DFT results

polar o-phase (Pca21) HfO2 (010) film with 6 layers of metal ions and vacuum on both sides, c-axis polarization, 2 HCl added to each side of the slab, in-plane cell area 26 Å²; r²SCAN on r²SCAN+rVV10 geometries (remark: not checked against measurements; sensitive to the arrangement of H); size of the vacuum-level shift from one face to the other: 0.00 eV
diamond (C), substitutional B atom (BC), charge state -1, free-carrier scattering neglected; HSE06 (partly with r²SCAN force constants) + T-matrix and Boltzmann transport (remark: the same calculation in r2SCAN missed its lab check on dopants that give free carriers); defect density threshold for 10% suppression of κph at T = 300 K: 7.7e+19 cm⁻³
amorphous In-Ga-Zn oxide (In:Ga:Zn = 1:2:1), O atom (bonded to 2 In and 1 Ga; 3.49 Å from the defect) at interstitial H (charge -1; as a hydroxyl; nearest metals In at 2.6 Å, Ga at 2.6 Å, In at 2.6 Å, Ga at 2.9 Å and Ga at 3.3 Å); HSE06 on r²SCAN geometries (remark: such values missed their lab check; a learned potential made the glass; metals trap two of the electrons, and in HSE06 such forms are almost never as stable as charge +1; includes a lasting rearrangement of the glass); ¹⁷O quadrupolar coupling constant C_Q: 4.80 MHz
bare Cu(111), one impact of a neutral 5 eV H atom, incident along the normal, aimed at a point 0.1 Å from the highest Cu atom, on a line that passes 0.10 Å from Cu at the top and 1.36 Å from Cu 2.1 Å below the top, slab at 0 K, depths below the host's highest atom, negative above it; r²SCAN molecular dynamics (remark: one trajectory, not a mean; leaves out the loss to the electrons, which may be larger); shortest projectile–atom distance in the 0.3 fs snapshot: 2.81 Å; shortest projectile–atom distance in the 2.2 fs snapshot: 2.18 Å; shortest projectile–atom distance in the 4 fs snapshot: 1.55 Å; shortest projectile–atom distance in the 6.2 fs snapshot: 0.91 Å; shortest projectile–atom distance in the 6.5 fs snapshot: 0.91 Å; shortest projectile–atom distance in the 8.5 fs snapshot: 1.49 Å
amorphous SiOCN with 11 at.% H (Si40O40N18C10H14 model), one HF molecule; r²SCAN+rVV10 (remark: not checked against measurements; the glass is a bond-switching model; for the intact gas, which may also react with the glass; in some cells one of the path's saddles is unconfirmed, so the barrier may be too low, or the gas only turns or shifts at the saddle); permeation energy barrier ΔE_perm (top of the easiest pathway through the glass, with the free gas as zero), median value for 5 cells: -0.22 eV; ZPE-corrected Ea for permeation (energy maximum on the lowest-barrier route through the amorphous solid, relative to the free gaseous permeant, median of 5 cells): -0.19 eV; median migration energy Em of 5 model cells (deepest site to the peak of the lowest-barrier path across the glass): 0.60 eV; diffusion barrier including zero-point energy, from the lowest-energy site to the top of the easiest path through the glass (median over 5 cells): 0.59 eV
oxygen interstitial (O_i) in a-In-Ga-Zn-O with In:Ga:Zn = 1:3:2, at a site where it rests at charge 0 as a peroxide ion, with O bonded to Ga at 1.87 Å, Zn at 2.03 Å, and O bonded to Zn at 2.13 Å, In at 2.20 Å, Fermi level at the conduction band minimum, against ½O2; HSE (remark: a learned potential made the glass; not checked against measurements, and a related check on crystals missed; a single hole may be bound too weakly; one site in one model); charged-state formation energy (q = -1): 0.22 eV
amorphous Al2O3 surface with an OH density of 7.2 nm⁻², reaction MoCl5 → MoCl4* + Cl* at a full inhibitor layer of hexafluoroacetylacetone (enol) (bound by Hhfac + OH* → C5HO2F6* + H2O; 2.7 per nm²), less one molecule per cell,, 1.11 nm² surface unit cell; rev-vdW-DF2//r²SCAN+rVV10 (remark: not checked against measurements; one patch of a glass that a learned potential made; the slab has a lower form); energy of the transition state with respect to the separated reactants: -0.07 eV; activation energy from the adsorbed state: 0.50 eV; ΔETS = ETS(with inhibitor) − ETS(without inhibitor), best site on each surface: 1.34 eV
tetragonal (P42/nmc) Hf0.5Zr0.5O2 with uncompensated O vacancies on 3.12% of the O sites, fully relaxed, single Hf16Zr16O62 SQS; r²SCAN+rVV10; effective CN of Hf: 6.5; mean bond length around Hf: 2.136 Å; effective CN of Zr: 6.4; mean bond length around Zr: 2.158 Å; effective CN of O: 3.3; mean bond length around O: 2.146 Å
4H-SiC, Ti at an interstitial site (Ti(i)), 4H structure, spin-1/2 center with net charge +3 and roughly Cs symmetry; PBEsol on HSE06 geometries (remark: a mean over unlike nuclei or directions); N↑ − N↓ summed over all C atoms: 0.29 electrons; N↑ − N↓ summed over all Si atoms: 0.18 electrons; N↑ − N↓ summed over all Ti atoms: 0.53 electrons
gas-phase bond fission of RuF2(OH) yielding RuF(OH) + F; ωB97M-V//ωB97X-D3(BJ) (remark: not checked against measurements); 0 K bond dissociation energy: 3.52 eV
atomic N adsorbed on α-cristobalite SiO2(101) with 2.4 OSiMe3 and 2.4 OH per nm², 0.61/nm² coverage; r²SCAN+rVV10 (remark: one of several forms of this termination; at best metastable, as a reacted form is lower in r2SCAN+rVV10); energy cost of deforming the surface to its adsorbed geometry: 0.01 eV; interaction energy of the deformed adsorbate and surface: -0.16 eV; nonlocal vdW term of the adsorption energy: -0.10 eV; ΔZPE_ads: 0.01 eV
Ni–In pair (neutral atoms, isolated), zero of energy at infinitely separated atoms, lowest electronic state obtained; scalar-relativistic r²SCAN (remark: not checked against measurements); pair interaction energy at an interatomic distance of 2.2 Å: -1.761 eV
H interstitial near the amorphous Hf0.5Zr0.5O2/amorphous SiO2 interface, 0.1 Å inside a-Hf0.5Zr0.5O2 from interface 1, coordinated by 1 O (q = +1) or 1 Hf (q = -1); HSE (remark: one site in one model; includes a wider rearrangement of the stack; not converged with the cell's size; its depth differs with its charge; this method missed its lab check); defect effective U parameter centered on charge state 0: -3.67 eV
PdTe2 [P-3m1, no. 164], r2SCAN-relaxed structure; LAK (remark: without dispersion, so weakly bound layers or chains may lie too far apart); resistivity–mean free path product for transport along a, constant-λ approximation: 13.5 ×10⁻¹⁶ Ω m²; resistivity–mean free path product for transport along c, constant-λ approximation: 15.1 ×10⁻¹⁶ Ω m²; ρ0λ from the directionally averaged conductivity in the constant-mean-free-path approximation: 14.0 ×10⁻¹⁶ Ω m²
the gas-phase ion-pair formation e⁻ + CF3CH2OCF2CHF2 → CHF2CF2OCH2⁺ + CF3⁻ + e⁻, parent molecule: 1,1,2,2-tetrafluoroethyl 2,2,2-trifluoroethyl ether; B2GP-PLYP-D3(BJ)//ωB97X-D3(BJ) (remark: not checked against measurements); reaction threshold energy from thermochemistry at 0 K: 10.13 eV
amorphous indium gallium zinc oxide with an atomic ratio of In:Ga:Zn = 1:1:4, O atom (bonded to 2 In and 2 Zn at 2.02 to 2.26 Å), quenched structure 1, no defects; LAK on r²SCAN geometries (remark: such values missed their lab check; a learned potential made the glass); ¹⁷O quadrupolar coupling constant C_Q: 3.96 MHz